1. TiC (space group Fm-3m), Ar at an interstitial site, most stable site, Ar taken from Ar gas: PBEsol on rescaled r²SCAN geometries (remark: not checked against measurements; the lowest interstitial has a host atom off its site, which may take a high barrier to reach) solution energy E_sol excluding zero-point energy 8.84 eV, E_sol incl. r2SCAN ZPE 8.89 eV
2. an extra Rh atom in amorphous La2O3, charge +1, Fermi level at mid-gap, mean over cells' lowest sites: HSE06 on r²SCAN geometries (remark: not checked against measurements; a learned potential made the glass; the glass settled further in some cells) solution energy relative to a free Rh atom -3.83 eV
3. an extra Ir atom in amorphous AlN, charge +2, Fermi level at mid-gap, mean over cells' lowest sites: HSE06 on r²SCAN geometries (remark: not checked against measurements; a learned potential made the glass; charge or spin leaves the guest in some cells) solution energy relative to a free Ir atom -3.03 eV
4. Nb2N (space group P-31m), In incorporated on the N sublattice, the lowest of the inequivalent sites: DFT (r2SCAN) (remark: not checked against measurements) In impurity formation energy, referenced to bulk In and N2 9.32 eV
5. TaN (space group P-62m), Ag at an interstitial site: optB86b-vdW on r²SCAN geometries (remark: not checked against measurements; may not be converged with the cell's size; it pushes an atom of N off its site) E_sol(Ag) vs. bulk Ag 9.82 eV
6. Ti2CN (space group I41/amd), Fe on Ti's site, an ordered alloy: RPBE on r²SCAN geometries (remark: not checked against measurements) solution energy of Fe relative to bulk Fe and bulk Ti 3.89 eV
7. WSi2 (space group I4/mmm), Rh on Si's site: optB86b-vdW on r²SCAN geometries (remark: not checked against measurements; may not be converged with the cell's size) solution energy of Rh relative to bulk Rh and bulk Si 2.01 eV
8. Al3Nb (space group I4/mmm), Cu incorporated on the Nb sublattice: RPBE on r²SCAN geometries (remark: not checked against measurements) solution energy of Cu relative to bulk Cu and bulk Nb 2.15 eV
9. Zr (space group P63/mmc), Be substitutional: DFT (r2SCAN) (remark: not checked against measurements) E_sol(Be) vs. bulk Be 0.80 eV
10. NbB2 (space group P6/mmm), interstitial O, most stable site, O next to 2 B, O taken from H2O with release of H2: RPBE on rescaled r²SCAN geometries (remark: not checked against measurements; the real crystal is probably full of vacancies, unlike this ideal one) solution energy E_sol excluding zero-point energy 4.51 eV, E_sol incl. r2SCAN ZPE 4.34 eV
11. Hf (space group P63/mmc), Nb on Hf's site: optB86b-vdW on r²SCAN geometries (remark: not checked against measurements) E_sol(Nb) vs. bulk Nb 0.57 eV
12. HfN (space group Fm-3m), Ga incorporated on the Hf sublattice, rich limits set by the pure elements or spontaneous vacancies, ignoring other compounds: RPBE on r²SCAN geometries (remark: not checked against measurements) Ga impurity formation energy in the Hf-rich limit, referenced to bulk Ga 3.72 eV, Ga impurity formation energy in the N-rich limit, referenced to bulk Ga 2.95 eV